NaAl3O6H2 (R-3m) was studied in r²SCAN, of the electrons alone, at long wavelengths, where its birefringence equals 0.041 and its refractive index equals 1.684. Within PBE0, of the electrons alone, at long wavelengths, tetragonal LuZn3Hf3F21 (No. 90) is found to have a birefringence of 0.001 and a refractive index of 1.407. Within r²SCAN, of the electrons alone, at long wavelengths, orthorhombic MgSi2O5 (No. 67) is found to have a birefringence of 0.033 and a refractive index of 1.480. triclinic Cs2Tl8Al10HfGe9O40 (No. 1) was studied in HSE06, of the electrons alone, at long wavelengths, where its birefringence equals 0.034 and its refractive index equals 1.632. Within r²SCANh, of the electrons alone, at long wavelengths, monoclinic Zn2I5Cl (No. 11) is found to have a birefringence of 0.199 and a refractive index of 1.962. Within r²SCAN0, of the electrons alone, at long wavelengths, orthorhombic Rb2HfO3 (No. 64) is found to have a birefringence of 0.022 and a refractive index of 1.605. Within r²SCAN0, of the electrons alone, at long wavelengths, orthorhombic Tm2ZrO5 (No. 63) is found to have a birefringence of 0.050 and a refractive index of 1.818. Within r²SCAN, of the electrons alone, at long wavelengths, Li2CaGe2Te4 (R-3m) is found to have a birefringence of 0.564 and a refractive index of 3.397. Within r²SCAN, of the electrons alone, at long wavelengths, tetragonal LaAlN2 (No. 122) is found to have a birefringence of 0.118 and a refractive index of 2.609. orthorhombic Bi2BeO4 (No. 70) was studied in r²SCANh, of the electrons alone, at long wavelengths, where its birefringence equals 0.063 and its refractive index equals 2.390. Within r²SCAN0, of the electrons alone, at long wavelengths, orthorhombic K2HoF5 (No. 62) is found to have a birefringence of 0.011 and a refractive index of 1.421. orthorhombic yttrium titanium tantalate (No. 33) was studied in r²SCAN, of the electrons alone, at long wavelengths, where its birefringence equals 0.133 and its refractive index equals 2.266.